rev-vdW-DF2 gives triclinic CuAsN₂ (#1) (remark: doubtful: it includes the strain energy of another functional's geometry) an E_form of 0.60 eV atom⁻¹.
AM05 predicts that orthorhombic CaLaGeSn (#38) (remark: doubtful: it includes the strain energy of another functional's geometry) has an E_form of -0.71 eV atom⁻¹.
PBEsol predicts that tetragonal BaPbSe₃ (#140) has an E_form of -0.93 eV atom⁻¹.
r²SCAN-L gives orthorhombic LuInS₃ (#36) (remark: doubtful: it includes the strain energy of another functional's geometry) an E_form of -1.47 eV atom⁻¹.
MACE-MPA-0 (machine-learned potential) predicts that orthorhombic WTaRe₂Te₈ (#44) (remark: doubtful: it includes the strain energy of another functional's geometry) has an E_form of 0.00 eV atom⁻¹.
r²SCAN+rVV10 predicts that tetragonal LuZn₄ (#139) has an E_form of -0.23 eV atom⁻¹.
r²SCAN predicts that BaCoC2O6 (R-3m) (spins ferromagnetic) has an E_form of -1.88 eV atom⁻¹.
r²SCAN+rVV10 predicts that triclinic C₈H₉NO (#2) (remark: doubtful: it includes the strain energy of another functional's geometry) has an E_form of -0.20 eV atom⁻¹.
In the lab, TiN (cubic, Fm-3m) shows a formation enthalpy of -338 kJ/mol, or -1.75 eV/atom (298 K). SCAN+rVV10 predicts that hexagonal titanium nitride (#187) has an E_form of -1.71 eV atom⁻¹.
PBEsol gives BaIn2SnO6 (R-3) an E_form of -1.97 eV atom⁻¹.
PBEsol predicts that tetragonal LaCu₂Ga₂ (#129) has an E_form of -0.45 eV atom⁻¹.
PET-OMAD-S (machine-learned potential) gives In2GaAl2Sb5 (I-4m2) an E_form of -0.09 eV atom⁻¹.